| compound | system | method | smallest harmonic vibrational wavenumber ν̃_min [1/cm] |
|---|---|---|---|
| gaseous Fe(tmeda)(hfac)2 | from the crystalline phase in C2/c with Z$_{prim}$ = 2 | rev-vdW-DF2 | 7 |